DFT results

- amorphous HfO2 (6.7 OH per nm²) after substitution of Cl for OH at 1.7 per nm², recoil ejection of Cl from the surface, one trajectory with 6.859 eV imparted along the outward normal to Cl lying 2.32 Å below the uppermost atom and held to the surface by 2 Cl-Hf bonds, 1.19 nm² surface cell at 0 K: r²SCAN molecular dynamics (remark: a learned potential made the glass) kinetic energy of Cl along the surface normal at t = 8.74 fs 6.40 eV, kinetic energy of Cl along the surface normal at t = 17.74 fs 5.62 eV, kinetic energy of Cl along the surface normal at t = 26.74 fs 4.89 eV, kinetic energy of Cl along the surface normal at t = 37.24 fs 4.19 eV, kinetic energy of Cl along the surface normal at t = 47.74 fs 3.64 eV, kinetic energy of Cl along the surface normal at t = 59.74 fs 3.16 eV